First-principles data

NiAl(110) (clean surface), surface Ni atom (bonded to 6 Al and 3 Ni, and to S of the adsorbate; 0.2 Å below the adsorbate-free surface's top heavy atom; one of 2 alike) beside reacted SF4 (split into S (on Al and Ni), 2 × F (on Al and Ni) and 2 × F (on Al)), surface coverage 1.08 nm⁻² by r2SCAN+rVV10 (remark: other products may be lower) → shortest bond length Ni-Al 2.33 Å, longest bond length Ni-Al 2.53 Å, shortest bond length Ni-Ni 2.71 Å, longest bond length Ni-Ni 2.76 Å, bond length Ni-S (to the adsorbate) 2.29 Å